Task: estimate the CCSD(T)//ωB97X-D3(BJ) result for the gas-phase dissociation TiMeF2 → TiF2 + CH3 (remark: not checked against measurements).
Answer: bond dissociation energy D_0 2.88 eV